Simulation summary

amorphous InGaZnO4 (cooled at 3 K/ps), Ga atom (bonded to 4 O; 2.34 Å from the defect) at interstitial H (charge +1; as a hydroxyl; nearest metals Ga at 2.3 Å, In at 2.5 Å, In at 2.8 Å, In at 3.1 Å and Zn at 3.2 Å) | HSE06 on r2SCAN geometries (remark: such values missed their lab check; a learned potential made the glass) | quadrupole coupling C_Q of ⁷¹Ga: 16.7 MHz
a-Ga₂O₃, Ga atom (with a share of the trapped electrons; neighbours O at 1.87, 2.00, 2.02 and 2.16 Å; nearest metal Ga at 2.40 Å; 3.44 Å from the defect) at interstitial H (charge -1; as a hydroxyl; nearest metals Ga at 2.5 Å, Ga at 2.5 Å, Ga at 2.6 Å, Ga at 2.7 Å and Ga at 2.7 Å) | DFT-r2SCAN (remark: such values missed their lab check; a learned potential made the glass; metals trap two of the electrons, and in HSE06 such forms are almost never as stable as charge +1; includes a lasting rearrangement of the glass) | quadrupole coupling C_Q of ⁷¹Ga: -41.1 MHz | field-gradient asymmetry η: 0.31